Calculated properties

trigonal W$_3$MoS$_2$Se$_6$ (#156) (under uniaxial strain of -2.4% in the [11$\bar{2}$0] direction) was studied in rev-vdW-DF2, where its theoretical minimum direct band gap equals 1.307 eV.